First-principles data

Q: What does r2SCAN+rVV10 give for AlTi4Ge2AsO16 in Cmmm?
A: The energy of formation is -2.71 eV per atom.

Task: estimate the r2SCAN meta-GGA result for Sn4Cu5Ni2Sb4 in P-3m1.
Answer: shear modulus 31 GPa and Young's modulus 81 GPa